According to PW91, C substituting for N (site 3 of 4) in Mg2GeSiN4 (Pc) (1 in 16) has a calculated largest gap near EF of 2.158 eV and a calculated energy of the lowest unoccupied state relative to the highest occupied state of 0.836 eV.

At the PBE level, the (001) surface of Nb5Te4 (I4/m) (7.3 Å film) (remark: doubtful: it includes the strain energy of another functional's geometry) shows a surface formation energy of 1.0 J m-2.

At the PET-OMat-S (machine-learned potential) level, Si3Ge3N8 (Pm) shows a mixing energy relative to Si3N4 and Ge3N4 in the P63/m structure of 14.38 meV per atom.

According to PBE0@PBE, a 2D form of gold monobromide (AuBr) (P42/ncm) (1 layer thick) has a calculated band-gap energy of 3.7 eV.